formula	symmetry	functional	remark	magnetization M [μB/atom]
LaAu6Ga4	P-6m2	r2SCAN	-	0.0
Nb$_3$Se$_4$S$_2$	C2/m	r2SCAN+rVV10	-	0.0
VSeS	R3m	r2SCAN+rVV10	the magnetic order is undecided	0.3
Tm3Co2Si7	Cmmm	r2SCAN	4f moments left out	0.0
CsGaS$_2$-mC16	-	HSE06+D3	-	0.0
Cu$_3$AsSe$_3$S	Cm	HSE06	-	0.0
Zr$_2$NbSi$_2$	P4/mbm	r2SCAN	-	0.0
FeAlO$_4$	P2$_1$/c	r2SCAN	-	0.0
NaBa$_3$O	Amm2	r2SCAN	the magnetic order is undecided	0.1
Ti$_5$Rh$_6$Al	Immm	r2SCAN	the magnetic order is undecided	0.0
BiCoO(AsO$_4$)	P$\bar{1}$	r2SCANh	-	0.0
Zr$_2$V$_6$Sb$_9$	P4/nmm	PBEsol	-	0.0
BaPd$_2$O$_4$	I4$_1$/a	r2SCAN	-	0.3
Cu$_2$CoO$_3$	Pmmn	r2SCAN	-	0.0
BaCdAsH	P4/nmm	HSE06+D3	-	0.0
Y$_8$V$_7$SiO$_{32}$	I$\bar{4}$	B3LYP	the magnetic order is undecided	0.0